DFT results

1. free-standing (001) slab of polar orthorhombic (Pca21) ZrO₂ with 6 cation layers, P ∥ c, 1×2 lateral cell, 2 OH⁻ on the positive end and 2 H⁺ on the negative end, 1 Zr replaced by La and 1 O replaced by F per 53 Å² cell, dopants in cation layer 1 counted from the negative face: r2SCAN on r2SCAN+rVV10 geometries (remark: not checked against measurements) solution energy (taking up hexagonal La2O3 and HF and giving off monoclinic ZrO2 and H2O) -2.593 eV per La